| formula | space group | system | method | remark | result |
|---|---|---|---|---|---|
| HfZrInAl | P4mm | neutral hafnium self-interstitial (Hf_i), 32-atom cell, from the pure elements | HSE | doubtful: it includes the strain energy of another functional's geometry | formation energy 4.7 eV |
| A15 Nb3Al | - | scandium atom occupying a niobium lattice site (Sc_Nb), 1 in 24 | HSE | - | density of states within about 0.4 eV of the Fermi level 0.808 states/eV per atom |
| Cu2HfS2Se | C2/m | - | SevenNet-0 (machine-learned potential) | - | volume 20 Å³/atom |
| Mg2Si (10-10) | P-62m | 12.2 Å film | r²SCAN | - | density of states within about 0.2 eV of the Fermi level 0.219 states/eV per atom |
| TaCoNiSi3 (11-20) | R3m | 5.8 Å film | GGA-PBEsol | - | work function 4.6 eV |
| CaCu2O4 | Pmna | zinc atom occupying a copper lattice site (Zn_Cu), 1 in 8 | WC | doubtful: it includes the strain energy of another functional's geometry | substitution energy -0.5 eV |
| Mg4Te3SO16 | P-43m | - | HSE | - | calculated band gap 4.8 eV |
| NbWMo2C2 | P2_1 | - | r²SCAN | - | volume 13 Å³/atom |
| ScHfGa6 | P4/mmm | neutral vacancy on the gallium sublattice (V_Ga) (next to 8 Ga and 4 Hf), 32-atom cell | r2SCAN+SOC | - | density of states within about 0.4 eV of the Fermi level 0.313 states/eV per atom |
| Pd9Au2Ag | P4/mmm | nickel atom occupying a gold lattice site (Ni_Au), 1 in 4 | GGA-PBEsol | - | lattice constant a 3.904 Å; lattice constant c 11.69 Å; mean distance from the doped site to its 12 nearest neighbours 2.717 Å; change in volume per atom -1.540 % |
| BaSrF2 | R-3m | - | HSE | - | calculated band gap 0.0 eV |
| CsRbPdS2 (100) | Imm2 | 11.0 Å film | rVV10 | - | calculated smallest direct gap 0.715 eV |